formula & symmetry & functional & remark & result \\
\hline
C₁₂H₈CdCl₂N₂ & C2/c & r2SCAN+rVV10 & elastically unstable & 11 component of the elastic stiffness tensor in Voigt notation 16.3 GPa; 12 component of the elastic stiffness tensor in Voigt notation 8.3 GPa; 13 component of the elastic stiffness tensor in Voigt notation 13.6 GPa; 22 component of the elastic stiffness tensor in Voigt notation 46.4 GPa; 23 component of the elastic stiffness tensor in Voigt notation 13.2 GPa; 33 component of the elastic stiffness tensor in Voigt notation 26.3 GPa \\
HfTiZn2 & P4/mmm & DFT (r2SCAN) & - & interband part of Im ε(ω) at a photon energy of 3 eV 12; interband part of Im ε(ω) at a photon energy of 5 eV 8.1 \\
Ba₂MnNbO₆ & I4/mmm & r2SCAN+U & - & shortest Mn–O distance 1.95 angstrom; shortest Nb–O distance 1.97 angstrom; shortest Ba–O distance 2.81 angstrom \\
LiGaSiF₆ & P312 & DFT (r2SCAN) & - & in-plane (ab) hole effective mass 2.1 mₑ; hole effective mass along c 1.1 mₑ \\
La₂Pt₂Ag & P4/mbm & DFT (r2SCAN) & - & unscreened intraband plasma energy 3.43 eV; smallest principal Drude plasma energy ħω_p 3.38 eV; first (lowest) plasmon energy 11.12 eV; localized surface plasmon resonance quality factor −ε1/ε2 at 633 nm 0.12; solar absorptance αs (opaque) 45 %; T_vis of a 10 nm film 38 % \\
ZrTiPd & Amm2 & DFT (r2SCAN) & - & density of states at the Fermi level 1.12 per eV per atom \\
CaLaAgSe2S & Cmcm & r2SCAN+rVV10 & - & shortest Ag–S distance 2.57 angstrom; shortest Ag–Se distance 2.61 angstrom; shortest Ca–S distance 2.89 angstrom; shortest La–S distance 2.98 angstrom \\
Zr3NiIrPtAl3 & P-6 & DFT (r2SCAN) & - & occupation n_5d per Pt atom 8.9; occupied Pt 5d band center relative to the Fermi level -4.04 eV; occupation n_3p per Al atom 2.4; occupied Al 3p band center relative to the Fermi level -3.06 eV \\